- [Sn(OH)₄(H₂O)₂](aq) + C₂H₂O₄ ⇌ [Sn(C₂O₄)(OH)₂(H₂O)₂](aq) + 2 H₂O, ligand, in any protonation state: oxalate: PBE0-D3(BJ)/SMD//B3LYP-D4 with no outer waters (remark: not checked against measurements, and ωB97M-V/SMD's mean absolute error on binding constants is 8.1 log units) log10 of the equilibrium constant at 25 °C 11.0
- [NbO(OH)₄(H₂O)]⁻ + H₂O₂ = [NbO(O₂)(OH)₂(H₂O)₂]⁻ + H₂O (aqueous), ligand, in any protonation state: peroxide: LC-ωPBE-D3(BJ)/SMD//B3LYP-D4 with no outer waters (remark: not checked against measurements, and ωB97M-V/SMD's mean absolute error on binding constants is 8.1 log units) log10 of the equilibrium constant at 25 °C 5.1
- reaction of [TiO(H₂O)₅]²⁺ with C₂H₅NO₂ in water to give [TiO(C₂H₅NO₂)(H₂O)₄]²⁺ and H₂O, ligand, in any protonation state: glycinate: ωB97M-V/SMD//B3LYP-D4 with 12 explicit outer waters plus a DLPNO-CCSD(T) correction found without them (remark: not checked against measurements, and ωB97M-V/SMD's mean absolute error on binding constants is 1.8 log units) log10 of the equilibrium constant at 25 °C 2.1
- [Sb(OH)₆]⁻ + H₂O₂ = [Sb(HO₂)(OH)₅]⁻ + H₂O (aqueous), ligand, in any protonation state: peroxide: r²SCAN-D4/SMD//B3LYP-D4 with no outer waters (remark: not checked against measurements, and ωB97M-V/SMD's mean absolute error on binding constants is 8.1 log units) log10 of the equilibrium constant at 25 °C 0.5
- reaction [MoO₂(OH)₂(H₂O)] + C₂H₅NO₂ ⇌ [MoO₂(C₂H₄NO₂)(OH)(H₂O)] + H₂O in aqueous solution, ligand, in any protonation state: glycinate: LC-ωPBE-D3(BJ)/SMD//B3LYP-D4 with no outer waters (remark: not checked against measurements, and ωB97M-V/SMD's mean absolute error on binding constants is 8.1 log units) log10 of the equilibrium constant at 25 °C 3.9
- reaction [Ti(OH)₄(H₂O)₂] + H₃PO₄ ⇌ [TiO(HPO₄)(H₂O)₄] + H₂O in aqueous solution, ligand, in any protonation state: phosphate: ωB97M-V/SMD//B3LYP-D4 with no outer waters (remark: not checked against measurements, and ωB97M-V/SMD's mean absolute error on binding constants is 8.1 log units) log10 of the equilibrium constant at 25 °C 6.8, standard Gibbs energy of reaction at 25 °C -38.8 kJ/mol
- the aqueous equilibrium [NbO(O2)(OH)(H2O)3] + H2O2 ⇌ [Nb(O2)2(OH)(H2O)3] + H2O, ligand, in any protonation state: peroxide: DLPNO-CCSD(T)/CBS//B3LYP-D4 plus ωB97M-V/SMD solvation with no outer waters (remark: not checked against measurements, and ωB97M-V/SMD's mean absolute error on binding constants is 8.1 log units) log10 of the equilibrium constant at 25 °C 2.7
- the aqueous equilibrium [CrO3(OH)]⁻ + Cl⁻ + H⁺ ⇌ [CrO3Cl]⁻ + H2O: r²SCAN-D4/SMD//B3LYP-D4 with no outer waters and a literature proton hydration energy (remark: not checked against measurements, and ωB97M-V/SMD's mean absolute error on binding constants is 8.1 log units) log10 of the equilibrium constant at 25 °C 7.9
- conversion of [Zr(OH)₂(H₂O)₆]²⁺ to [Zr(NH₂O)(OH)(H₂O)₅]²⁺ in water with uptake of one NH₂OH and loss of 2 H₂O, ligand, in any protonation state: hydroxylamine: ωB97M-V/C-PCM//B3LYP-D4 with no outer waters (remark: not checked against measurements, and ωB97M-V/SMD's mean absolute error on binding constants is 8.1 log units) log10 of the equilibrium constant at 25 °C 7.5
- complexation equilibrium [Ti(OH)₄(H₂O)₂] + H⁺ + Cl⁻ ⇌ [TiCl(OH)₃(H₂O)₂] + H₂O in aqueous medium: r²SCAN-D4/SMD//B3LYP-D4 with no outer waters and a literature proton hydration energy (remark: not checked against measurements, and ωB97M-V/SMD's mean absolute error on binding constants is 8.1 log units) log10 of the equilibrium constant at 25 °C 10.2
- reaction [CrO₂(OH)₂] + H₂O₂ ⇌ [CrO₂(O₂)(H₂O)] + H₂O in aqueous solution, ligand, in any protonation state: peroxide: LC-ωPBE-D3(BJ)/SMD//B3LYP-D4 with no outer waters (remark: not checked against measurements, and ωB97M-V/SMD's mean absolute error on binding constants is 8.1 log units) log10 of the equilibrium constant at 25 °C 2.5
- the aqueous equilibrium [TaO(OH)3(H2O)2] + C2H6O2 ⇌ [Ta(C2H4O2)(OH)3(H2O)] + 2 H2O, ligand, in any protonation state: ethylene glycol: LC-ωPBE-D3(BJ)/SMD//B3LYP-D4 with no outer waters (remark: not checked against measurements, and ωB97M-V/SMD's mean absolute error on binding constants is 8.1 log units) log10 of the equilibrium constant at 25 °C 5.7
- the aqueous equilibrium [SiO2(OH)2]²⁻ + C3H6O3 ⇌ [SiO(C3H4O3)(OH)2]²⁻ + H2O, ligand, in any protonation state: L-lactate: ωB97M-V/C-PCM//B3LYP-D4 with no outer waters (remark: not checked against measurements, and ωB97M-V/SMD's mean absolute error on binding constants is 8.1 log units) log10 of the equilibrium constant at 25 °C 17.9
- conversion of [Hf(OH)₂(H₂O)₆]²⁺ to [Hf(C₂O₄)(H₂O)₆]²⁺ in water with uptake of one C₂H₂O₄ and loss of 2 H₂O, ligand, in any protonation state: oxalate: LC-ωPBE-D3(BJ)/SMD//B3LYP-D4 with no outer waters (remark: not checked against measurements, and ωB97M-V/SMD's mean absolute error on binding constants is 8.1 log units) log10 of the equilibrium constant at 25 °C 13.1
- the aqueous equilibrium [Sb(OH)4]⁻ + H4SiO4 ⇌ [Sb(H2SiO4)(OH)2(H2O)]⁻ + H2O, ligand, in any protonation state: silicate: DLPNO-CCSD(T)/CBS//B3LYP-D4 plus ωB97M-V/SMD solvation with no outer waters (remark: not checked against measurements, and ωB97M-V/SMD's mean absolute error on binding constants is 8.1 log units) log10 of the equilibrium constant at 25 °C 3.1
- the aqueous equilibrium [B(OH)3] + HF ⇌ [BF(OH)2] + H2O: DLPNO-CCSD(T)/CBS//B3LYP-D4 plus ωB97M-V/SMD solvation with no outer waters (remark: not checked against measurements, and ωB97M-V/SMD's mean absolute error on binding constants is 8.1 log units) log10 of the equilibrium constant at 25 °C 2.6
- the aqueous equilibrium [Hf(OH)4(H2O)2] + CH2O2 ⇌ [Hf(CHO2)(OH)3(H2O)2] + H2O, ligand, in any protonation state: formate: ωB97M-V/SMD//B3LYP-D4 with 12 explicit outer waters (remark: not checked against measurements, and ωB97M-V/SMD's mean absolute error on binding constants is 1.8 log units) log10 of the equilibrium constant at 25 °C 5.3, standard Gibbs energy of reaction at 25 °C -30.2 kJ/mol
- complexation equilibrium [AsCl(OH)₂] + H⁺ + Cl⁻ ⇌ [AsCl₂(OH)] + H₂O in aqueous medium: ωB97M-V/SMD//B3LYP-D4 with no outer waters and a literature proton hydration energy (remark: not checked against measurements, and ωB97M-V/SMD's mean absolute error on binding constants is 8.1 log units) log10 of the equilibrium constant at 25 °C 0.9, standard Gibbs energy of reaction at 25 °C -5.0 kJ/mol
- the aqueous equilibrium [BF2(OH)(H2O)] + HF ⇌ [BF3(H2O)] + H2O: r²SCAN-D4/SMD//B3LYP-D4 with no outer waters (remark: not checked against measurements, and ωB97M-V/SMD's mean absolute error on binding constants is 8.1 log units) log10 of the equilibrium constant at 25 °C 5.8
- ligand exchange reaction [PtCl₃(OH)₃]²⁻ + Cl⁻ + H⁺ → [PtCl₄(OH)₂]²⁻ + H₂O in water: ωB97M-V/SMD//B3LYP-D4 with 12 explicit outer waters plus a DLPNO-CCSD(T) correction found without them (remark: not checked against measurements, and ωB97M-V/SMD's mean absolute error on binding constants is 1.8 log units) log10 of the equilibrium constant at 25 °C 8.2
- ligand exchange [Hf(OH)₆]²⁻ + C₄H₆O₆ → [Hf(C₄H₃O₆)(OH)₃(H₂O)]²⁻ + 2 H₂O in water, ligand, in any protonation state: L-tartrate: ωB97M-V/SMD//B3LYP-D4 with 12 explicit outer waters plus a DLPNO-CCSD(T) correction found without them (remark: not checked against measurements, and ωB97M-V/SMD's mean absolute error on binding constants is 1.8 log units; a structure keeps a stray imaginary mode) log10 of the equilibrium constant at 25 °C 17.3
- [Ge(C₂H₄NO₂)(OH)₃(H₂O)](aq) + C₂H₅NO₂ ⇌ [Ge(C₂H₄NO₂)₂(OH)₂](aq) + 2 H₂O, ligand, in any protonation state: glycinate: ωB97M-V/C-PCM//B3LYP-D4 with no outer waters (remark: not checked against measurements, and ωB97M-V/SMD's mean absolute error on binding constants is 8.1 log units) log10 of the equilibrium constant at 25 °C 10.4
- reaction [WO₂(C₃H₃O₄)(OH)(H₂O)] + C₃H₄O₄ ⇌ [WO₂(C₃H₃O₄)₂(H₂O)] + H₂O in aqueous solution, ligand, in any protonation state: malonate: PBE0-D3(BJ)/SMD//B3LYP-D4 with 12 explicit outer waters (remark: not checked against measurements, and ωB97M-V/SMD's mean absolute error on binding constants is 1.8 log units; a species often fell apart among outer waters) log10 of the equilibrium constant at 25 °C -1.1
- [WOF₄(OH)]⁻ + HF = [WOF₅]⁻ + H₂O (aqueous): LC-ωPBE-D3(BJ)/SMD//B3LYP-D4 with no outer waters (remark: not checked against measurements, and ωB97M-V/SMD's mean absolute error on binding constants is 8.1 log units) log10 of the equilibrium constant at 25 °C 3.7